HfTiAsP (P-3m1); DFT (r2SCAN); electrons per atom (filled shells, Hf 5d): 3.2; electrons per atom (filled shells, Ti 3d): 3.0; band centre from the Fermi level (filled shells, Ti 3d): -2.54 eV; electrons per atom (filled shells, As 4s): 1.5; band centre from the Fermi level (filled shells, As 4s): -11.47 eV; electrons per atom (filled shells, As 4p): 3.8
potassium iridium oxide K₄IrO₅ (No. 79); DFT (r2SCAN); electrons per atom (filled shells, K 3p): 5.9; band centre from the valence band top (filled shells, K 3p): -13.08 eV; electrons per atom (filled shells, Ir 5d): 6.1; band centre from the valence band top (filled shells, Ir 5d): -4.95 eV; electrons per atom (filled shells, O 2p): 5.0; band centre from the valence band top (filled shells, O 2p): -2.64 eV